When the (0001) surface plane of trigonal NiSiTeO<sub>6</sub> in P312 is calculated with r²SCAN, the ΔE<sub>ads</sub> of OH is 0.90 eV.